| compound | case | functional | remark | result |
|---|---|---|---|---|
| gaseous Ge(OH)(hfac) | name: (hexafluoroacetylacetonato)(hydroxo)germanium | binary-encounter-Bethe (BEB) theory on Hartree-Fock orbitals with an ωB97M-V threshold | this method missed its lab check | peak total electron-impact ionisation cross-section 19.1 Å² |
| gaseous GaS | name: gallium monosulfide | binary-encounter-Bethe (BEB) theory on Hartree-Fock orbitals with an ωB97M-V threshold | this method missed its lab check | peak total electron-impact ionisation cross-section 7.55 Å² |
| gaseous SOCl | name: chlorooxosulfur | binary-encounter-Bethe (BEB) theory on Hartree-Fock orbitals with an ωB97M-V threshold | this method missed its lab check | peak total electron-impact ionisation cross-section 7.07 Å² |
| gaseous [LiH]2 | name: lithium hydride dimer | binary-encounter-Bethe (BEB) theory on G0W0 levels//ωB97X-D3(BJ) | this method missed its lab check | peak total electron-impact ionisation cross-section 5.72 Å² |
| gaseous Si(tBu)F2 | name: (tert-butyl)difluorosilicon | binary-encounter-Bethe (BEB) theory on Hartree-Fock orbitals with an ωB97M-V threshold | this method missed its lab check | peak total electron-impact ionisation cross-section 14.4 Å² |
| gaseous In(C5Me5)Me | name: methyl(pentamethylcyclopentadienyl)indium | binary-encounter-Bethe (BEB) theory on G0W0 levels//ωB97X-D3(BJ) | this method missed its lab check | peak total electron-impact ionisation cross-section 36.1 Å² |
| gaseous Mg(OH)(OMe) | name: hydroxo(methoxo)magnesium | binary-encounter-Bethe (BEB) theory on Hartree-Fock orbitals with an ωB97M-V threshold | this method missed its lab check | peak total electron-impact ionisation cross-section 9.10 Å² |
| gaseous OsF | name: osmium monofluoride | binary-encounter-Bethe (BEB) theory on G0W0 levels//ωB97X-D3(BJ) | not checked against measurements | peak total electron-impact ionisation cross-section 8.11 Å²; electron energy at which the ionization cross section peaks 74 eV |